Simulation summary

r²SCAN+rVV10 predicts that the perovskite phase of NaTaO3 (P1 phase, (001) film, biaxial strain of +2%) (remark: not checked against measurements) has an effective CN of Ta atoms of 5.9, a maximum displacement of tantalum atoms from their ideal sites of 0.07 angstrom and a maximum displacement of oxygen atoms from their ideal sites of 0.44 angstrom.